When Rb₂Au₃ [Immm] (r2SCAN-optimized geometry with lattice parameters a < b < c) is calculated with r2SCAN meta-GGA, the product ρλ of resistivity and mean free path (constant mean free path, along a) is 23.7 ×10⁻¹⁶ Ω m², the product ρλ of resistivity and mean free path (constant mean free path, along b) is 23.1 ×10⁻¹⁶ Ω m², the product ρλ of resistivity and mean free path (constant mean free path, along c) is 77.3 ×10⁻¹⁶ Ω m² and the product ρλ of resistivity and mean free path (constant mean free path, from the conductivity's mean over directions) is 30.5 ×10⁻¹⁶ Ω m².
When Ni₂ZrAl [Fm-3m] is calculated with TASK (remark: not checked against measurements; the lattice has imaginary phonons at 295 K in one or more functionals), the product ρλ of resistivity and mean free path (constant mean free path) is 9.47 ×10⁻¹⁶ Ω m².
When CaPdIn₄ [Cmcm] (at the r2SCAN equilibrium geometry, lattice constants ordered a < c < b) is calculated with HSE06 hybrid DFT, the product ρλ of resistivity and mean free path (constant mean free path, along a) is 13.0 ×10⁻¹⁶ Ω m², the product ρλ of resistivity and mean free path (constant mean free path, along b) is 20.7 ×10⁻¹⁶ Ω m², the product ρλ of resistivity and mean free path (constant mean free path, along c) is 17.1 ×10⁻¹⁶ Ω m² and the product ρλ of resistivity and mean free path (constant mean free path, from the conductivity's mean over directions) is 16.3 ×10⁻¹⁶ Ω m².
When AuCu3-type YIn3 [Pm-3m] is calculated with LAK (remark: not checked against measurements), the product ρλ of resistivity and mean free path (constant mean free path) is 11.7 ×10⁻¹⁶ Ω m².
When RhGa₃ [P4₂/mnm] (geometry optimized at the r²SCAN level) is calculated with DFT (PBEsol), the product ρλ of resistivity and mean free path (constant mean free path, along a) is 73.4 ×10⁻¹⁶ Ω m², the product ρλ of resistivity and mean free path (constant mean free path, along c) is 35.2 ×10⁻¹⁶ Ω m² and the product ρλ of resistivity and mean free path (constant mean free path, from the conductivity's mean over directions) is 53.9 ×10⁻¹⁶ Ω m².
When Heusler LaAg₂In (geometry optimized at the r²SCAN level) is calculated with r2SCAN meta-GGA (remark: the lattice has imaginary phonons at 295 K in one or more functionals), the product ρλ of resistivity and mean free path (constant mean free path) is 19.0 ×10⁻¹⁶ Ω m².
When PtIn₂ [Fm-3m] is calculated with LAK (remark: not checked against measurements), the product ρλ of resistivity and mean free path (constant mean free path) is 9.57 ×10⁻¹⁶ Ω m².
When PdHg [P213] (r2SCAN structure) is calculated with DFT (PBEsol), the product ρλ of resistivity and mean free path (constant mean free path) is 12.9 ×10⁻¹⁶ Ω m².
We ran DFT (PBEsol) on Li₂IrIn [F-43m] (remark: not checked against measurements) and found that its product ρλ of resistivity and mean free path (constant mean free path) is 11.3 ×10⁻¹⁶ Ω m².
We ran r2SCAN meta-GGA on LaNiP [P6₃/mmc] (geometry optimized at the r²SCAN level) and found that its product ρλ of resistivity and mean free path (constant mean free path, along a) is 20.4 ×10⁻¹⁶ Ω m², its product ρλ of resistivity and mean free path (constant mean free path, along c) is 71.4 ×10⁻¹⁶ Ω m² and its product ρλ of resistivity and mean free path (constant mean free path, from the conductivity's mean over directions) is 26.8 ×10⁻¹⁶ Ω m².
When B2 OsAl is calculated with r2SCAN meta-GGA (remark: not checked against measurements), the product ρλ of resistivity and mean free path (constant mean free path) is 5.58 ×10⁻¹⁶ Ω m².
When BaPdAs₂ [Cmcm] (r2SCAN cell and atomic positions, with b > a > c) is calculated with HSE06 hybrid DFT, the product ρλ of resistivity and mean free path (constant mean free path, along a) is 20.7 ×10⁻¹⁶ Ω m², the product ρλ of resistivity and mean free path (constant mean free path, along b) is 72.3 ×10⁻¹⁶ Ω m², the product ρλ of resistivity and mean free path (constant mean free path, along c) is 15.8 ×10⁻¹⁶ Ω m² and the product ρλ of resistivity and mean free path (constant mean free path, from the conductivity's mean over directions) is 23.9 ×10⁻¹⁶ Ω m².